DFT results

SnGe4S3Te2 (R3m, no. 160), +1.6% biaxial strain in the (0001) plane
functional: DFT-LDA
remark: doubtful: the gap is so narrow that the bands may be inverted
orientationally averaged effective hole mass (harmonic average): 0.116 m_0

Sb4N6Se (Pnnm, no. 58)
functional: r2SCAN meta-GGA
orientationally averaged effective hole mass (harmonic average): 1.846 m_0
VRH shear modulus G: 16.49 GPa
isotropic Young's modulus in the Voigt–Reuss–Hill (VRH) scheme: 42.41 GPa
Poisson's ratio (Voigt–Reuss–Hill average): 0.286
speed of sound (longitudinal, polycrystalline): 3.446 km/s

ScLaGeN2O2 (P3m1, no. 156)
functional: MS-PBEl
remark: doubtful
orientationally averaged effective hole mass (harmonic average): 1.570 m_0

C11H15CuCl2N2O2 (P1, no. 1), on the lattice of C11H15AuCl2N2O2
functional: r2SCAN+D3(BJ)
remark: doubtful
orientationally averaged effective hole mass (harmonic average): 3.884 m_0